Within DFT (r2SCAN), the Σ11 (113) symmetric tilt grain boundary about the [1-10] axis in fluorite CoSi$_{2}$, with S substituting for Si (solute coverage 1.07 atoms/nm²) (remark: not checked against measurements) is found to have a segregation energy from the same sort of site in bulk CoSi2 (negative if bound) (most stable site) of -0.36 eV.